DFT results

According to HSE, HgCdSeTe in R3m has a computed band gap of 0.42 eV. At the HSE06@PBE level, ZnHgSSe in R3m (+2% uniaxial strain along [11-20], other dimensions held) shows a computed band gap of 1.14 eV. At the r²SCAN+rVV10 level, Ta6VC7 in Immm shows a computed band gap of 0.00 eV. According to non-SCC DFTB (tight binding), wurtzite BN has a computed band gap of 8.85 eV. When BN (phase not stated) is measured, the band gap is 6.4 eV (300 K, indirect). At the GGA-PBEsol level, PbPS3 in P21/c (on the lattice of PbPSe3) shows a computed band gap of 2.37 eV. Experimentally, unstrained PbPS3 (monoclinic, P21/c) has a band gap of 2.46 eV. At the LAK level, InGa2Sb2As in Imm2 shows a computed band gap of 0.25 eV. At the HSE06@PBE level, phenacite-type Ge3N4 (P63/m before relaxation) shows a computed band gap of 3.42 eV. At the GGA-PBE level, Mn4CoNi5 in P4/mmm shows a computed band gap of 0.00 eV.